DFT results

[r²SCAN+D3(BJ)] RuRh2Ga3 (P4/mmm): N(E) within ~0.2 eV of E_F = 0.259 states/eV per atom
[PBEsol] Hf1 Si1 Ta1 (P4/nmm, no. 129), (100)-oriented surface, 9.5 Å thick film: N(E) within ~0.2 eV of E_F = 0.800 states/eV per atom
[PBEsol] Al3 Mn1 Si2 Y3 (P-62m, no. 189), (10-10)-oriented surface, 17.7 Å thick film (remark: not the ground state): N(E) within ~0.2 eV of E_F = 0.596 states/eV per atom, spin polarization around the Fermi energy = -50.44 %, largest local magnetic moment (spin contribution) = 2.386 μB
[PBEsol] Au1 Cu1 Ni2 Sn4 (P-3m1, no. 164): N(E) within ~0.2 eV of E_F = 0.425 states/eV per atom, isotropic shear modulus μ (Hill approximation) = 44.62 GPa, Young's modulus E in the Hill approximation = 118.2 GPa, elastic constant C11 = 156.5 GPa, elastic constant C12 = 95.21 GPa, elastic constant C13 = 81.45 GPa
[HSE06] Hf3RhS6 (R-3), (11-20) surface, 9.1 Å film: N(E) within ~0.2 eV of E_F = 0.218 states/eV per atom
[r2SCAN] Ag1 Al5 Ni4 (P4/mmm, no. 123), (110)-oriented surface, 8.1 Å thick film: N(E) within ~0.2 eV of E_F = 0.451 states/eV per atom
[PBEsol] Mn4AlC2As (P-6m2): N(E) within ~0.2 eV of E_F = 0.567 states/eV per atom, spin polarization around the Fermi energy = -28.48 %, isotropic shear modulus μ (Hill approximation) = 99.91 GPa, Young's modulus E in the Hill approximation = 257.2 GPa, elastic constant C11 = 322.0 GPa, elastic constant C12 = 127.4 GPa
[LDA] Ag1 Au1 Hf1, (110)-oriented film, approximately 8 Å thick: N(E) within ~0.2 eV of E_F = 0.638 states/eV per atom
[mBEEF] Pt1 Te1 (P4_2/mmc, no. 131), (101)-oriented surface, 6.8 Å thick film: N(E) within ~0.2 eV of E_F = 0.572 states/eV per atom
[HSE06+D3(BJ)] Zr3TaSe8 (R-3m), sheet, 1 layer: N(E) within ~0.2 eV of E_F = 0.334 states/eV per atom
[BEEF-vdW] Al2 Cu1 (P2_1/m, no. 11), (010)-oriented surface, 8.4 Å thick film (remark: doubtful): N(E) within ~0.2 eV of E_F = 0.292 states/eV per atom
[SOGGA] Fe1 Ga1 Hf1 Ru1 (F-43m, no. 216), (110)-oriented surface, 8.6 Å thick film: N(E) within ~0.2 eV of E_F = 0.996 states/eV per atom, spin polarization around the Fermi energy = -41.06 %, largest local magnetic moment (spin contribution) = 2.335 μB
[mTASK] Ti4CoSn (P4/mcc), (101) surface, 8.0 Å film: N(E) within ~0.2 eV of E_F = 0.823 states/eV per atom
[HSE06] C3 Mn1 Sc3 (Cmcm, no. 63), (001)-oriented surface, 9.3 Å thick film: N(E) within ~0.2 eV of E_F = 0.345 states/eV per atom
[HSE06] TiV4Cr (C2/m), (010) surface, 10.4 Å film: N(E) within ~0.2 eV of E_F = 0.818 states/eV per atom
[vdW-DF-cx] Co1 Ge1 Zr2 (P2_1/m, no. 11), (001)-oriented surface, 13.7 Å thick film: N(E) within ~0.2 eV of E_F = 0.910 states/eV per atom
[r2SCAN] La2 Pt1 Si2 (C2/m, no. 12), (010)-oriented surface, 6.4 Å thick film: N(E) within ~0.2 eV of E_F = 0.745 states/eV per atom
[r²SCAN+D3(BJ)] Al1 As2 Zr6 (P-62m, no. 189): N(E) within ~0.2 eV of E_F = 0.284 states/eV per atom
[mBEEF] Al3 Pd1 Sr1 (I4mm, no. 107), (100)-oriented surface, 13.0 Å thick film (remark: doubtful): N(E) within ~0.2 eV of E_F = 0.474 states/eV per atom
[PBEsol] Ba1 La2 O2 (I4/mmm, no. 139): N(E) within ~0.2 eV of E_F = 1.088 states/eV per atom
[PBEsol] As2 Ir1 La1 (R-3m, no. 166), (11-20)-oriented surface, 10.2 Å thick film: N(E) within ~0.2 eV of E_F = 0.505 states/eV per atom
[HSE06] Ca1 Ga2 Ni2, (100)-oriented film, approximately 8 Å thick: N(E) within ~0.2 eV of E_F = 0.432 states/eV per atom
[r²SCAN+D3(BJ)] C1 Ge1 Si1 (I-4m2, no. 119), (100)-oriented surface, 5.0 Å thick film (remark: doubtful): N(E) within ~0.2 eV of E_F = 0.344 states/eV per atom
[MS1] Ga3 Pd1 Sn1 (P2_1/m, no. 11), (010)-oriented surface, 7.8 Å thick film: N(E) within ~0.2 eV of E_F = 0.281 states/eV per atom